| compound | symmetry | theory | electron density of states mass [m_e] | effective density of conduction states at 300 K [per cm³] | distance to the next conduction band of its spin [eV] | distance to the conduction bottom of the other spin [eV] | hole mass [m_e] | hole density of states mass [m_e] |
|---|---|---|---|---|---|---|---|---|
| Ac2NiMnO6 | C2/m | r2SCAN+U | 0.85 | 2e+19 | 1.63 | 1.32 | 0.74 | 3.6 |